DFT results

| compound | symmetry | case | theory | formation energy [eV] |
|---|---|---|---|---|
| Re$_{2}$C | P6$_{3}$/mmc, #194 | neutral Re vacancy, supercell of 24 atoms, under carbon-rich conditions | PBEsol | 4.75 |